Computed values

A neutral antimony vacancy defect in antimony phosphide (P$\bar{1}$) (cell size N$_{atoms}$ = 36) was studied in r2SCAN+D3(BJ) (remark: doubtful: the result may have an error that comes from the set-up or the analysis), where its average outward displacement of the defect's nearest neighbors equals -0.798 Å.